substitutional Pd impurity at a lattice site 3.0 Å beneath the (100) surface of Mo by rev-vdW-DF2 => Δz of Pd from the topmost clean-surface atoms (positive outward) -3.05 angstrom, displacement Δr of Pd from its nominal lattice site 0.03 angstrom, distance from the palladium atom to its nearest molybdenum neighbor 2.74 angstrom, q_Bader(Pd) -0.77 e, maximal displacement magnitude among host atoms 0.21 angstrom